Be<sub>2</sub>Ge<sub>2</sub>AsP<sub>3</sub> (C2, No. 5)
functional: strained cells' stresses (r²SCAN)
longitudinal modulus C<sub>L</sub> as entered in AMSET: 178 GPa

aluminum monoxycarbide (R-3m, No. 166)
functional: strained cells' stresses (r²SCAN)
longitudinal modulus C<sub>L</sub> as entered in AMSET: 386 GPa